DFT-r2SCAN predicts that Ba3Ir on amorphous ZrO2 (remark: a learned potential made the glass) has a work function of the parted electrode of 2.33 eV.
r2SCAN+rVV10 gives rock-salt NdSb(100) deposited on hexagonal ZnO(10-10) (remark: this method failed a lab check: work of separation) a work of separation of 1.12 J/m².
r2SCAN+rVV10 with HSE06 band edges predicts that a Heusler Co2FeSi(111) contact on trigonal MgBr2(0001) (remark: this method failed a lab check: a barrier's change between two metals on one substrate) has an electron barrier of 0.212 eV and a hole barrier of 5.25 eV.
r2SCAN+rVV10 gives I41/a BaMoO4(101) on P63mc CdSe(10-10) a work of separation of 0.467 J/m², a shortest distance across of 2.28 Å and an interface dipole of -1.56 eV.
r2SCAN+rVV10 with HSE06 band edges gives a film of trigonal CaIr2P2(10-10) on orthorhombic Ag3PS4(100) a valence offset (film less substrate) of 1.62 eV and a conduction offset (film less substrate) of -0.00221 eV.
DFT-r2SCAN gives YO (R-3m) a density of 4.82 g/cm³, an energy above competing phases of 88 meV/atom, a cohesive energy of 6.62 eV/atom and a states at Fermi level of 0.18 per eV per atom.
r2SCAN+rVV10 with HSE06 band edges gives a film of cubic ZnSe(110) on rhombohedral Ba3As2O8(01-12) a valence offset (film less substrate) of 2.94 eV and a conduction offset (film less substrate) of -0.985 eV.
a dielectric-dependent hybrid + spin-orbit coupling gives the PbGeO3/PbTiO3 interface, (001) orientation, at the in-plane lattice constant of CaTiO3 (remark: this method failed a lab check: barrier for electrons) an electron barrier from the first layer into the second of 1.79 eV.
DFT-r2SCAN predicts that Ni5ZnSi2 (#65) has a bulk modulus of 213 GPa.
r2SCAN+rVV10 with HSE06 band edges predicts that a film of cubic LiCl(100) on hexagonal CdSe(11-20) has a valence offset (film less substrate) of -1.63 eV and a conduction offset (film less substrate) of 4.80 eV.
r2SCAN+rVV10 gives ScZrTiOs2Ir (#99) (partner: MgO(001)) a work of adhesion to MgO(001) by r2SCAN+rVV10 of 1.36 J/m².
r2SCAN+rVV10 predicts that orthorhombic YF3(010) deposited on hexagonal BN(0001) has a work of separation of 0.268 J/m², a shortest distance across of 2.82 Å and an interface dipole of 0.148 eV.
HSE06 + spin-orbit coupling predicts that In0.4375Ga0.5625As0.625P0.375/In0.5Al0.5P on GaAs(001) has an electron barrier from the first layer into the second of 0.295 eV, a hole barrier from the first layer into the second of 0.704 eV, a computed first layer's gap of 1.20 eV and a computed second layer's gap of 2.20 eV.
r2SCAN+rVV10 with HSE06 band edges predicts that Pa-3 SrN2O6(100) on P63mc ZnO(11-20) has a valence offset (film less substrate) of -1.89 eV and a conduction offset (film less substrate) of 1.37 eV.
DFT (LDA) predicts that TmNi2RuBe2 (#65) has a volume of 12 Å³ per atom.
r2SCAN+rVV10 gives cubic ZnS(100) deposited on α-B6O(01-12) a work of separation of 2.53 J/m², a shortest distance across of 1.91 Å and an interface dipole of -1.06 eV.
r2SCAN+rVV10 with HSE06 band edges predicts that a film of tetragonal BaHfN2(001) on zinc-blende BeTe(110) has a valence offset (film less substrate) of 1.61 eV and a conduction offset (film less substrate) of 1.37 eV.
DFT-r2SCAN gives KYC3 (#59) a formation energy of -0.1 eV per atom.
r2SCAN+rVV10 with HSE06 band edges predicts that a β-W(100) contact on rhombohedral InF3(10-14) (remark: this method failed a lab check: a barrier's change between two metals on one substrate) has an electron barrier of 1.23 eV and a hole barrier of 5.21 eV.
r2SCAN+rVV10 with HSE06 band edges gives a film of orthorhombic RbO(001) on spinel MgSc2S4(110) a valence offset (film less substrate) of 1.76 eV and a conduction offset (film less substrate) of 2.65 eV.
HSE06 + spin-orbit coupling gives the ZnO/Mg0.375Zn0.625O interface, (0001) orientation, at the in-plane lattice constant of Cd0.25Zn0.75O (remark: this method failed a lab check: barrier for holes) a hole barrier from the first layer into the second of 0.251 eV.
r2SCAN+rVV10 gives rutile RuO2(101) deposited on trigonal Ta2C(0001), lattice match 2 a work of separation of 5.41 J/m², a shortest distance across of 1.99 Å and a contact potential of 0.230 eV.
r2SCAN+rVV10 gives hexagonal Nb3Te4(11-20) deposited on trigonal SnS2(0001) a shortest distance across of 2.28 Å and an interface dipole of -0.912 eV.
a dielectric-dependent hybrid + spin-orbit coupling gives SrZr0.25Ti0.75O3/La0.5Y0.5ScO3 on SrZr0.25Ti0.75O3(001) (remark: this method failed a lab check: barrier for electrons) an electron barrier from the first layer into the second of 2.61 eV.
r2SCAN+rVV10 gives Fm-3m VH2(111) on Fd-3m Si(111) a shortest distance across of 2.11 Å.
DFT-r2SCAN gives Hf2BSb (#194) a computed band gap of 0.0 eV.
DFT-r2SCAN predicts that LiHf3Re2 (#123) has a formation energy of -0.2 eV per atom.
r2SCAN+rVV10 predicts that P42/mnm CrO2(100) on Pm-3m LaMg(100) has a work of separation of 5.23 J/m², a shortest distance across of 2.08 Å and a contact potential of 3.94 eV.
r2SCAN+rVV10 gives cubic BaZrO3(100) deposited on zinc-blende BeTe(110) a work of separation of 0.297 J/m², a shortest distance across of 3.28 Å and an interface dipole of 0.175 eV.
r2SCAN+rVV10 gives rhombohedral KErS2(10-11) deposited on tetragonal SnO2(100) a work of separation of 0.772 J/m², a shortest distance across of 2.27 Å and an interface dipole of -2.00 eV.
r2SCAN+rVV10 with HSE06 band edges gives a fluorite-type PrH2(111) contact on tetragonal Sr2ZnN2(110) (remark: this method failed a lab check: a barrier's change between two metals on one substrate; 4f levels left out) an electron barrier of 0.00525 eV and a hole barrier of 1.62 eV.
an optimally tuned hybrid (PBE-based) gives Li7CuTe2O10 (#2) a tuned share of exact exchange at short range of 29.7 % and a spread of the Wannier function that it's tuned on of 2.68 Å².